Simulation summary

crystal; symmetry; case; method; result; lab value
Hf₂Mn₃Ir; R3̄m; -; DFT (r2SCAN); "crystallographic density Dx 12.40 g/cm3; decomposition energy ΔEd (compound minus competing phases) -43 meV atom⁻¹; E_coh per atom 5.41 eV/atom; N(EF) 0.72 per eV per atom"; -
Sr₃Ru₄Ge₄; I4̄3m; -; DFT (r2SCAN); "crystallographic density Dx 6.95 g/cm3; decomposition energy ΔEd (compound minus competing phases) 28 meV atom⁻¹; E_coh per atom 4.69 eV/atom; N(EF) 0.37 per eV per atom"; -
ScPt₂Si; Pnma; -; DFT (r2SCAN); "crystallographic density Dx 12.00 g/cm3; decomposition energy ΔEd (compound minus competing phases) 15 meV atom⁻¹; E_coh per atom 6.21 eV/atom; N(EF) 0.34 per eV per atom"; -
Nb3N2; Immm; -; DFT (r2SCAN); "crystallographic density Dx 8.24 g/cm3; decomposition energy ΔEd (compound minus competing phases) 96 meV atom⁻¹; E_coh per atom 6.85 eV/atom; N(EF) 0.54 per eV per atom"; -
Sr₂GaTaO₆; I4/m; -; DFT (r2SCAN); "crystallographic density Dx 7.07 g/cm3; decomposition energy ΔEd (compound minus competing phases) -35 meV atom⁻¹; E_coh per atom 6.19 eV/atom"; -
KBiF₆; P4₂/mcm; -; r²SCAN+rVV10; "crystallographic density Dx 4.45 g/cm3; decomposition energy ΔEd (compound minus competing phases) 18 meV atom⁻¹; E_coh per atom 3.48 eV/atom"; -
ordered Ta₀.₅Nb₀.₅O₂; C2/m; -; DFT (r2SCAN); "crystallographic density Dx 6.90 g/cm3; decomposition energy ΔEd (compound minus competing phases) 59 meV atom⁻¹; E_coh per atom 7.08 eV/atom"; -
NaTiTaSi₂O₈(SO₄); Cc; -; DFT (r2SCAN); "crystallographic density Dx 3.63 g/cm3; decomposition energy ΔEd (compound minus competing phases) 45 meV atom⁻¹; E_coh per atom 6.00 eV/atom"; -
K4GeSe4; P-421c; -; r²SCAN+rVV10; "crystallographic density Dx 3.08 g/cm3; decomposition energy ΔEd (compound minus competing phases) 59 meV atom⁻¹; E_coh per atom 3.19 eV/atom"; K4GeSe4 (cubic): density 3.155 g/cm³ (203 K, calculated from X-ray cell)
Ba₂Ag₂Sn; Immm; -; DFT (r2SCAN); "crystallographic density Dx 6.51 g/cm3; decomposition energy ΔEd (compound minus competing phases) 24 meV atom⁻¹; E_coh per atom 3.10 eV/atom; N(EF) 0.17 per eV per atom"; -
ordered MgSn₀.₅Ge₀.₅P₂; I4̄; -; r²SCAN+rVV10; "crystallographic density Dx 3.24 g/cm3; decomposition energy ΔEd (compound minus competing phases) 11 meV atom⁻¹; E_coh per atom 3.56 eV/atom"; -
Y8Ir8Si4N; P-1; no spin; DFT (r2SCAN); "crystallographic density Dx 9.63 g/cm3; E_coh per atom 6.39 eV/atom; N(EF) 0.512 per eV per atom"; -
Mn₂ScO₄; Imma; -; DFT (r2SCAN); "crystallographic density Dx 4.47 g/cm3; decomposition energy ΔEd (compound minus competing phases) 40 meV atom⁻¹; E_coh per atom 5.76 eV/atom"; -
Bi₂SnTe₄; R3̄m; -; r²SCAN+rVV10; "crystallographic density Dx 7.19 g/cm3; decomposition energy ΔEd (compound minus competing phases) 8 meV atom⁻¹; E_coh per atom 2.93 eV/atom"; density 7.49 g/cm³ (trigonal, calculated from lattice parameters)
ordered In₁.₅Al₀.₅O₃; Ia3̄; -; DFT (r2SCAN); "crystallographic density Dx 6.51 g/cm3; decomposition energy ΔEd (compound minus competing phases) 69 meV atom⁻¹; E_coh per atom 4.93 eV/atom"; -
RbHf2N3; I4/mmm; -; DFT (r2SCAN); "crystallographic density Dx 8.60 g/cm3; decomposition energy ΔEd (compound minus competing phases) 12 meV atom⁻¹; E_coh per atom 6.18 eV/atom"; -
HfZrN; Pmn2₁; -; DFT (r2SCAN); "crystallographic density Dx 9.99 g/cm3; decomposition energy ΔEd (compound minus competing phases) 3 meV atom⁻¹; E_coh per atom 6.98 eV/atom; N(EF) 0.42 per eV per atom"; -
La4Mg7Ge6; C2/m; -; DFT (PBEsol); "crystallographic density Dx 4.89 g/cm3; decomposition energy ΔEd (compound minus competing phases) -16 meV atom⁻¹; N(EF) 0.49 per eV per atom"; -
Ca₂Zn₅Si; Amm2; -; DFT (r2SCAN); "crystallographic density Dx 4.89 g/cm3; decomposition energy ΔEd (compound minus competing phases) 64 meV atom⁻¹; E_coh per atom 2.33 eV/atom; N(EF) 0.30 per eV per atom"; -
Li2Cu4S3; C2/m; -; DFT (r2SCAN); "crystallographic density Dx 4.40 g/cm3; decomposition energy ΔEd (compound minus competing phases) 29 meV atom⁻¹; E_coh per atom 3.69 eV/atom"; -
Hf₅Al₃C; P6₃/mcm; -; DFT (r2SCAN); "crystallographic density Dx 10.09 g/cm3; decomposition energy ΔEd (compound minus competing phases) 71 meV atom⁻¹; E_coh per atom 6.10 eV/atom; N(EF) 0.67 per eV per atom"; -
Hf2MoIn; Fm-3m; -; r²SCAN+rVV10; "crystallographic density Dx 12.09 g/cm3; decomposition energy ΔEd (compound minus competing phases) 117 meV atom⁻¹; E_coh per atom 5.67 eV/atom; N(EF) 0.52 per eV per atom"; -
La₃Ru₂Sn₃; Cmcm; -; DFT (r2SCAN); "crystallographic density Dx 7.68 g/cm3; decomposition energy ΔEd (compound minus competing phases) 109 meV atom⁻¹; E_coh per atom 4.86 eV/atom; N(EF) 0.77 per eV per atom"; -
SrIrO₄; C2/c; -; DFT (r2SCAN); "crystallographic density Dx 6.32 g/cm3; decomposition energy ΔEd (compound minus competing phases) 22 meV atom⁻¹; E_coh per atom 5.00 eV/atom"; -
Rb₁₆Hg₇TiF₃₂; P4/mmm; -; r²SCAN0; "crystallographic density Dx 4.85 g/cm3; decomposition energy ΔEd (compound minus competing phases) 71 meV atom⁻¹"; -
Ag₂MgSiSe₃S; Cm; -; DFT (r2SCAN); "crystallographic density Dx 4.61 g/cm3; decomposition energy ΔEd (compound minus competing phases) 53 meV atom⁻¹; E_coh per atom 3.47 eV/atom"; -
Sc₄TiN₅; C2/m; -; DFT (r2SCAN); "crystallographic density Dx 4.54 g/cm3; decomposition energy ΔEd (compound minus competing phases) 1 meV atom⁻¹; E_coh per atom 6.61 eV/atom; N(EF) 0.16 per eV per atom"; -
wurtz-stannite Cu₂CdSiSe₄; -; -; r²SCAN+rVV10; "crystallographic density Dx 5.48 g/cm3; decomposition energy ΔEd (compound minus competing phases) -1 meV atom⁻¹; E_coh per atom 3.60 eV/atom"; -
AgBi₂₄Sb₇Se₄₈; Cm; -; r²SCAN+rVV10; "crystallographic density Dx 6.95 g/cm3; decomposition energy ΔEd (compound minus competing phases) 38 meV atom⁻¹; E_coh per atom 3.03 eV/atom; N(EF) 0.18 per eV per atom"; -
Ca₇TeBr₁₂; R3̄; -; r²SCAN+rVV10; "crystallographic density Dx 3.36 g/cm3; decomposition energy ΔEd (compound minus competing phases) 28 meV atom⁻¹; E_coh per atom 4.02 eV/atom"; -
Ta₅Nb₂W₅; C2/m; -; DFT (r2SCAN); "crystallographic density Dx 16.42 g/cm3; decomposition energy ΔEd (compound minus competing phases) 30 meV atom⁻¹; E_coh per atom 7.74 eV/atom; N(EF) 0.81 per eV per atom"; -
Ti2MoIr; Fm-3m; -; r²SCAN+rVV10; "crystallographic density Dx 10.68 g/cm3; decomposition energy ΔEd (compound minus competing phases) -32 meV atom⁻¹; E_coh per atom 6.53 eV/atom; N(EF) 0.93 per eV per atom"; -